Simulation summary

At the ωB97M-V//ωB97X-D3(BJ) level, gaseous NbF4(OtBu) (name: (tert-butoxo)tetrafluoroniobium) shows a Nb 4d weight in the excess-electron MO of the relaxed anion of 70 %, a F 2p weight in the excess-electron MO of the relaxed anion of 14 %, an O 2p weight in the excess-electron MO of the relaxed anion of 5 %, a proportion of the added electron's orbital lying outside the occupied shells of the free atoms at the optimized anion geometry of 10 % and a root-mean-square (RMS) radius of the orbital occupied by the extra electron in the geometry-optimized anion of 1.4 Å.